Computed values

With r2SCAN+rVV10, we obtain for a (110)-oriented surface of pyrochlore Y2Hf2O7 [Fd-3m] a surface energy per unit area of 1.65 J/m2.
With r2SCAN, we obtain for VMoN3 [Cmcm] a density of 6.44 g/cc, a ΔE vs. competing phases of 169 meV atom⁻¹, an atomization energy per atom of 5.57 eV per atom and a density of states at the Fermi level of 0.41 per eV per atom.
With r2SCAN, we obtain for antiperovskite Mg3AsN [Pm-3m] a B0 of 95 GPa.
Calculations on Zr3FeSb3 [Cmc21] with r2SCAN yield an E_form of -0.60 eV per atom.
With r2SCAN, we obtain for WIrSi [Pnma] an E_form of -0.40 eV per atom.
Calculations on AgPN2 [I-4m2] with r2SCAN yield a density of 5.93 g/cc and an atomization energy per atom of 4.01 eV per atom.
Calculations on Zr3Ir3SiB2 [P-62m] with r2SCAN yield a G of 132 GPa and an E-modulus of 335 GPa.
Calculations on Ir5Zn3 [P-6m2] (ISPIN = 1) with r2SCAN yield an E_form of -0.06 eV per atom.
With r2SCAN, we obtain for a (010)-oriented surface of Sc2ZrB5 [Cmcm] a surface energy per unit area of 1.43 J/m2.
Calculations on Cu2MoTe4 [I-43m] with HSE06 yield a calculated Eg^dir of 0.84 eV and a calculated electronic band gap Eg with SOC included of 0.74 eV.
With r2SCAN, we obtain for Co21Cu6Al23Si4 [P-43m] (remark: the magnetic order is undecided) a maximum local moment m_max of 0.86 μB, a spontaneous magnetization of 0.23 T and an unsigned degree of spin polarisation at EF of 9 %.
Calculations on a (110)-oriented surface of RaPdSi [P213] with r2SCAN yield a work function of 2.07 eV.
With HSEsol, we obtain for Ag2AlBO4 [I-4] a V/N of 10.6 Å3/atom.
Calculations on Cd2ZnTeSe2 [P3m1] with r2SCAN+rVV10 yield a V/N of 28.3 Å3/atom.
With r2SCAN+U, we obtain for Ca10CoCr9O38(O2) [P1] (remark: the magnetic order is undecided) a net magnetic moment μ of 0.00 μ_B/atom.
Calculations on the (230) surface of Li2CdSiS4 [Pmn21] with r2SCAN yield a surface energy per unit area of 0.36 J/m2.
Calculations on Rh2CuGa4 [R3m] with r2SCAN yield a density of 8.84 g/cc, a ΔE vs. competing phases of 34 meV atom⁻¹, an atomization energy per atom of 4.20 eV per atom and a density of states at the Fermi level of 0.31 per eV per atom.
With r2SCAN+rVV10, we obtain for ZnTiN2 [P3m1] a net magnetic moment μ of 0.00 μ_B/atom.
Calculations on Ge2ON2 [Cmc21] with r2SCAN+rVV10 yield a net magnetic moment μ of 0.00 μ_B/atom.
With r2SCAN, we obtain for a (015)-oriented surface of Th2MoN3 [Immm] a surface energy per unit area of 1.72 J/m2.
Calculations on Mg2In2Se5 [R3m] with r2SCAN+rVV10 yield an E_form of -1.00 eV per atom.
Calculations on GaAsO4 [Cmcm] with r2SCAN+rVV10 yield an electron effective mass of 0.33 m_0.
Calculations on LiCuZnSiS4 [P-421m] with r2SCAN yield a G of 30 GPa and an E-modulus of 77 GPa.
With r2SCAN, without spin-orbit coupling, over all directions, we obtain for ZnSiTeO6 [P42nm] an electron effective mass of 0.35 m_0.